Computed values

TiGe$_{2}$O$_{6}$ in P-31m, #162 was studied in HSE06, where its calculated smallest direct gap equals 4.138 eV.